| Crystal | Symmetry | System | Method | Result |
|---|---|---|---|---|
| LaBi2O4I | P4/mmm | - | r²SCAN | ρ_calc 7.89 g/cc; energy above the convex hull of competing phases -55 meV per atom; cohesive energy 4.69 eV/atom |
| Er2RhSi3 (erbium rhodium silicide) | C2221 | (011) surface plane | r²SCAN+rVV10 | vacuum work function 4.2 eV |